When BiSBr (Pnma) is measured, the density is 6.83 g/cm³ (298 K, X-ray).
Task: estimate the r²SCAN result for BiSBr (bismuth sulfobromide) (No. 62).
Answer: calculated density 6.16 g/cm^3, signed distance to the hull of all other phases (positive above) -29 meV/atom and E_coh per atom 2.83 eV atom⁻¹

Q: What does r²SCAN give for Y2ZnSb4 (I-4m2) (no spin)?
A: The calculated density is 6.51 g/cm^3, the E_coh per atom is 3.60 eV atom⁻¹ and the N(EF) is 0.27 per eV per atom.

In experiments on CrO(OH) (bracewellite, Pnma), the density is 4.47 g/cm³ (single crystal).
Task: estimate the r²SCAN result for beta-chromium oxyhydroxide (No. 31).
Answer: calculated density 4.53 g/cm^3, signed distance to the hull of all other phases (positive above) -19 meV/atom and E_coh per atom 4.81 eV atom⁻¹

Q: What does GGA-PBE give for Na4O3Sn (No. 9)?
A: The calculated density is 3.05 g/cm^3, the signed distance to the hull of all other phases (positive above) is 50 meV/atom and the E_coh per atom is 3.45 eV atom⁻¹.

Measurements on CrK3O8 (I-42m) find a density of 2.89 g/cm³ (tetragonal).
Task: estimate the GGA-PBE result for CrK3O8 (No. 121).
Answer: calculated density 2.73 g/cm^3, signed distance to the hull of all other phases (positive above) 254 meV/atom and E_coh per atom 3.80 eV atom⁻¹

Task: estimate the GGA-PBE result for Cr4La3O12 (No. 47).
Answer: calculated density 6.04 g/cm^3, signed distance to the hull of all other phases (positive above) 63 meV/atom, E_coh per atom 6.06 eV atom⁻¹ and N(EF) 0.46 per eV per atom

Task: estimate the r²SCAN+rVV10 result for ScSiSe3 (R-3).
Answer: calculated density 4.24 g/cm^3, signed distance to the hull of all other phases (positive above) -1 meV/atom and E_coh per atom 4.64 eV atom⁻¹

Q: What does r²SCAN give for AlNaSe2 (No. 140)?
A: The calculated density is 3.74 g/cm^3 and the E_coh per atom is 3.64 eV atom⁻¹.

Q: What does r²SCAN+U+rVV10 give for Cl6FeNb (No. 5)?
A: The calculated density is 3.05 g/cm^3 and the signed distance to the hull of all other phases (positive above) is 39 meV/atom.

Task: estimate the r²SCAN result for BFeTa (No. 189).
Answer: calculated density 12.49 g/cm^3, E_coh per atom 6.84 eV atom⁻¹ and N(EF) 0.475 per eV per atom

Task: estimate the r²SCAN+U result for RbFeO2 (rubidium ferrite) (No. 182).
Answer: calculated density 4.17 g/cm^3 and signed distance to the hull of all other phases (positive above) 82 meV/atom

Task: estimate the GGA-PBE result for CoH7K2 (No. 44).
Answer: calculated density 1.74 g/cm^3, signed distance to the hull of all other phases (positive above) -103 meV/atom and E_coh per atom 2.45 eV atom⁻¹

Task: estimate the GGA-PBE result for Cs2SiSe4 (C2/m).
Answer: calculated density 3.76 g/cm^3, signed distance to the hull of all other phases (positive above) -16 meV/atom and E_coh per atom 3.25 eV atom⁻¹

Task: estimate the r²SCAN result for Ga3Ti (No. 194).
Answer: calculated density 6.73 g/cm^3, signed distance to the hull of all other phases (positive above) 110 meV/atom, E_coh per atom 3.59 eV atom⁻¹ and N(EF) 0.40 per eV per atom

In experiments on Fe2S4Sn (distorted inverse spinel, I41/a), the density is 4.32 g/cm³ (single crystal, X-ray density, X-ray diffraction).
Task: estimate the r²SCAN result for Fe2S4Sn (No. 79).
Answer: calculated density 3.75 g/cm^3, signed distance to the hull of all other phases (positive above) 56 meV/atom and E_coh per atom 3.96 eV atom⁻¹

Q: What does r²SCAN give for O4RuV (No. 109)?
A: The calculated density is 5.93 g/cm^3, the signed distance to the hull of all other phases (positive above) is 18 meV/atom, the E_coh per atom is 5.62 eV atom⁻¹ and the N(EF) is 0.38 per eV per atom.

Task: estimate the r²SCAN+U result for Ni5O8 (C2/c).
Answer: calculated density 5.33 g/cm^3, signed distance to the hull of all other phases (positive above) 92 meV/atom and N(EF) 0.20 per eV per atom

Q: What does r²SCAN give for B2Co2GdNi (No. 65)?
A: The calculated density is 8.98 g/cm^3, the signed distance to the hull of all other phases (positive above) is 38 meV/atom, the E_coh per atom is 5.49 eV atom⁻¹ and the N(EF) is 0.25 per eV per atom.

Task: estimate the r²SCAN result for FeMnS4Tl3 (No. 1).
Answer: calculated density 5.85 g/cm^3, signed distance to the hull of all other phases (positive above) 22 meV/atom and E_coh per atom 3.51 eV atom⁻¹

Task: estimate the r²SCAN result for MnTi (No. 221).
Answer: calculated density 6.14 g/cm^3, E_coh per atom 4.08 eV atom⁻¹ and N(EF) 0.868 per eV per atom

Q: What does r²SCAN+U give for CoCs3FeO5 (No. 6)?
A: The calculated density is 4.52 g/cm^3.

Q: What does GGA-PBE give for LaSiZn (No. 109)?
A: The calculated density is 5.70 g/cm^3, the E_coh per atom is 3.93 eV atom⁻¹ and the N(EF) is 0.79 per eV per atom.

Q: What does r²SCAN+rVV10 give for CrSe3Si (No. 148)?
A: The calculated density is 4.78 g/cm^3, the signed distance to the hull of all other phases (positive above) is -26 meV/atom and the E_coh per atom is 4.00 eV atom⁻¹.

Task: estimate the r²SCAN result for AgAuLa (No. 62).
Answer: calculated density 10.23 g/cm^3, E_coh per atom 4.03 eV atom⁻¹ and N(EF) 0.801 per eV per atom